triclinic In(SeO3)(OH) [P-1, #2]; r2SCAN with HSE06 band edges; p type limit above valence band: 1.67 eV; n type limit below conduction band: 1.28 eV
Ga3AlP4 [P-43m]; r2SCAN with HSE06 band edges; p type limit above valence band: -0.38 eV; n type limit below conduction band: -0.29 eV
rhombohedral perovskite LaGaO3; r2SCAN with HSE06 band edges; p type limit above valence band: 1.13 eV; n type limit below conduction band: 1.25 eV
CaGe2O5 [Pbam]; r2SCAN with HSE06 band edges; p type limit above valence band: 1.65 eV; n type limit below conduction band: -0.24 eV
monoclinic Ca2V2O7 [C2/m, #12]; r2SCAN with HSE06 band edges (remark: only lower bounds); p type limit above valence band: 1.87 eV; n type limit below conduction band: -0.06 eV
sulvanite Cu3VS4 [P-43m, #215]; r2SCAN with HSE06 band edges; p type limit above valence band: -0.54 eV; n type limit below conduction band: -0.11 eV
orthorhombic Sn2O(CN2) [Pccn, #56]; r2SCAN with HSE06 band edges; p type limit above valence band: 0.12 eV
orthorhombic Rb2Mg5As4 [Cmcm, #63]; r2SCAN+rVV10 with HSE06 band edges; p type limit above valence band: -0.39 eV; n type limit below conduction band: -0.27 eV
beta-Ca3N2; r2SCAN with HSE06 band edges; p type limit above valence band: 0.53 eV; n type limit below conduction band: -0.82 eV
CuC3NH4I [P-1]; r2SCAN+rVV10 with HSE06 band edges; p type limit above valence band: -0.10 eV; n type limit below conduction band: 0.42 eV
orthorhombic HgZn3Te4 [Pmn21, #31]; r2SCAN+rVV10 with HSE06 band edges; p type limit above valence band: -0.54 eV; n type limit below conduction band: 0.49 eV
orthorhombic La4SiO8 [Pnma, #62]; r2SCAN with HSE06 band edges; p type limit above valence band: 1.31 eV
AgCd2InSe4 [I-42m]; r2SCAN+rVV10 with HSE06 band edges; p type limit above valence band: 0.49 eV; n type limit below conduction band: -0.14 eV
stannite-type Cu2CdSiTe4; r2SCAN+rVV10 with HSE06 band edges; p type limit above valence band: -0.08 eV; n type limit below conduction band: 0.77 eV
triclinic Ba2BiO4 [P1, #1]; r2SCAN with HSE06 band edges; p type limit above valence band: -0.48 eV; n type limit below conduction band: 0.04 eV
monoclinic In7GaO12 [C2/c, #15]; r2SCAN with HSE06 band edges; p type limit above valence band: 1.10 eV; n type limit below conduction band: -2.03 eV
trigonal BaSrZn2O2Se2 [P3m1, #156]; r2SCAN with HSE06 band edges; p type limit above valence band: 0.41 eV; n type limit below conduction band: -0.04 eV
BaSi2O5 [Pnma]; r2SCAN with HSE06 band edges (remark: only lower bounds); p type limit above valence band: 1.09 eV
2H-BaNiO3 [P63/mmc, #194]; r2SCAN with HSE06 band edges (remark: only lower bounds); p type limit above valence band: 0.95 eV; n type limit below conduction band: 0.02 eV
triclinic Mg2B2O5; r2SCAN with HSE06 band edges (remark: only lower bounds); p type limit above valence band: 0.58 eV; n type limit below conduction band: 1.55 eV
monoclinic ZnAs2 [P21/c, #14]; r2SCAN with HSE06 band edges; p type limit above valence band: -0.79 eV; n type limit below conduction band: -0.42 eV
triclinic RuSi4P4 [P1, #1]; r2SCAN with HSE06 band edges; p type limit above valence band: 0.41 eV; n type limit below conduction band: -0.21 eV
rhombohedral CdGa4As4S [R3m, #160]; r2SCAN with HSE06 band edges; p type limit above valence band: -0.24 eV; n type limit below conduction band: -0.17 eV
hexagonal BaSi4O9 [P-6c2, #188]; r2SCAN with HSE06 band edges (remark: only lower bounds); p type limit above valence band: 0.52 eV; n type limit below conduction band: 0.67 eV